Calculated properties

| Crystal | System | Theory | Remark | Result |
|---|---|---|---|---|
| Co_Al substitutional defect at the (101) symmetric [010]-tilt grain boundary in θ-CuAl2 | optimal segregation site, A = 0.92 nm² per solute atom | r2SCAN meta-GGA | a lower structure of the clean boundary exists | shortest Co-Al distance from the solute 2.35 Å; shortest Co-Cu distance from the solute 2.49 Å; Bader charge of the Co solute -2.28 e; Hirshfeld magnetic moment of the Co solute 0.49 μB; Voronoi volume of the Co solute 12.9 Å³ |
| Σ5 (310)[001] symmetric tilt coincidence-site-lattice boundary in CsCl-type IrAl with Co occupying the Ir site | optimal segregation site, A = 0.85 nm² per solute atom | r2SCAN meta-GGA | - | shortest Co-Al distance from the solute 2.46 Å; shortest Co-Ir distance from the solute 2.91 Å; Bader charge of the Co solute -0.98 e; Hirshfeld magnetic moment of the Co solute 1.29 μB; Voronoi volume of the Co solute 12.9 Å³ |